First-principles data

Formula; Space group; Theory; Enthalpy of formation [eV per atom]
Al1 C2 Sc2 Ta1; P63/mmc, no. 194; DFT (r2SCAN); -0.72
Sr2CaNiSi; P-6m2; DFT-PBEsol; -0.29
Au1 Er3 Ge1 S7; P63, no. 173; DFT-PBEsol; -1.43
BiPaO4; I41/amd; DFT (r2SCAN); -2.83
chalcopyrite CuAlS2; -; DFT (r2SCAN); -0.97
C3HSe; Cmcm; r2SCAN+D4; 0.29
O6 Sc1 Ta1 Ti1; Pc, no. 7; DFT (r2SCAN); -3.42
Ge1 Li1 Pt1; P63/mmc, no. 194; DFT (r2SCAN); -0.63
Bi1 Pd3 Tl2; P6/mmm, no. 191; DFT (r2SCAN); -0.18
Ge1 O3 Pb1; R-3, no. 148; hybrid DFT (HSE06); -1.51
ZnHfZrN3; R3m; DFT (r2SCAN); -1.36
O4 Pb1 Sr3; Fmm2, no. 42; DFT (r2SCAN); -2.53
I2 La2 Te1; R-3m, no. 166; vdW-DF3-opt2; -1.52
Pd1 Pt2 Si6; I4/mmm, no. 139; DFT (r2SCAN); -0.32
As1 Hf1; P63/mmc, no. 194; DFT-PBEsol; -1.00
Pt8 Tc1; I4/mmm, no. 139; DFT (r2SCAN); -0.08